Calculated properties

La2Se2HF (P-6m2)
functional: LDA
lowest optical-branch frequency at the BZ center (negative for an imaginary mode): 91.44 cm-1

Pb4CdS5 (I4/mmm)
functional: MACE-MPA-0 (machine-learned potential)
lowest optical-branch frequency at the BZ center (negative for an imaginary mode): -74.52 cm-1

Sc9Al3O2 (P-3m1)
functional: MACE-MPA-0 (machine-learned potential)
lowest optical-branch frequency at the BZ center (negative for an imaginary mode): 75.27 cm-1

Co4Cu5 (I4/mmm)
functional: MACE-MPA-0 (machine-learned potential)
lowest optical-branch frequency at the BZ center (negative for an imaginary mode): 128.8 cm-1

NaLi2Y3S6 (C2/m)
functional: PET-OMat-S (machine-learned potential)
lowest optical-branch frequency at the BZ center (negative for an imaginary mode): 82.90 cm-1

W5MoN6 (P3m1)
functional: PBEsol
lowest optical-branch frequency at the BZ center (negative for an imaginary mode): 32.79 cm-1

ScPt2Pb (Cmcm)
functional: PBEsol
lowest optical-branch frequency at the BZ center (negative for an imaginary mode): 52.01 cm-1

Sr2SH2 (I4/mmm)
functional: PET-MAD-S 1.6 (machine-learned potential)
lowest optical-branch frequency at the BZ center (negative for an imaginary mode): 100.5 cm-1

HfZr2VS8 (C222)
functional: MACE-MPA-0 (machine-learned potential)
lowest optical-branch frequency at the BZ center (negative for an imaginary mode): -125.8 cm-1

C15H10O2 (P-1), at 2 GPa
functional: HSE06+D3(BJ)
lowest optical-branch frequency at the BZ center (negative for an imaginary mode): 42.96 cm-1

AuBiF6 (Fm-3m)
functional: SevenNet-l3i5 (machine-learned potential)
lowest optical-branch frequency at the BZ center (negative for an imaginary mode): -39.48 cm-1

ZnAlGaSe2Te2 (C2)
functional: PET-OMat-S (machine-learned potential)
lowest optical-branch frequency at the BZ center (negative for an imaginary mode): 62.71 cm-1

BaMnOsO6 (P312)
functional: SevenNet-0 (machine-learned potential)
lowest optical-branch frequency at the BZ center (negative for an imaginary mode): 80.97 cm-1

ordered Nb2In0.5Ga0.5C (P-6m2)
functional: PET-MAD-S 1.6 (machine-learned potential)
lowest optical-branch frequency at the BZ center (negative for an imaginary mode): 62.04 cm-1

IrPd8 (I4/mmm)
functional: PBEsol
lowest optical-branch frequency at the BZ center (negative for an imaginary mode): 119.5 cm-1

Ga2Hf2O7 (C2/m)
functional: MACE-MPA-0 (machine-learned potential)
lowest optical-branch frequency at the BZ center (negative for an imaginary mode): -77.24 cm-1

AgAuAl2S4 (P2221)
functional: PET-OMat-S+D3(BJ) (machine-learned potential)
lowest optical-branch frequency at the BZ center (negative for an imaginary mode): -29.92 cm-1

SrZn6 (P4/mmm)
functional: PBEsol
lowest optical-branch frequency at the BZ center (negative for an imaginary mode): 46.48 cm-1

Nb2MnPt9 (P4/mmm)
functional: PET-OMat-S (machine-learned potential)
lowest optical-branch frequency at the BZ center (negative for an imaginary mode): 59.83 cm-1

TaRuNi4 (F-43m)
functional: PBEsol
lowest optical-branch frequency at the BZ center (negative for an imaginary mode): 108.6 cm-1

PtAgIr6 (P4/mmm)
functional: SevenNet-0 (machine-learned potential)
lowest optical-branch frequency at the BZ center (negative for an imaginary mode): 14.92 cm-1

Co4Ni3 (I4/mmm)
functional: PBEsol
lowest optical-branch frequency at the BZ center (negative for an imaginary mode): 105.2 cm-1

WCu4 (I4/m)
functional: PET-OMat-S (machine-learned potential)
lowest optical-branch frequency at the BZ center (negative for an imaginary mode): 128.8 cm-1

ordered Cd0.5Hg0.5S0.5Te0.5 (P3m1), +1.5% (11-20) biaxial strain, out-of-plane dimension fixed
functional: PET-MAD-S 1.6 (machine-learned potential)
lowest optical-branch frequency at the BZ center (negative for an imaginary mode): 29.53 cm-1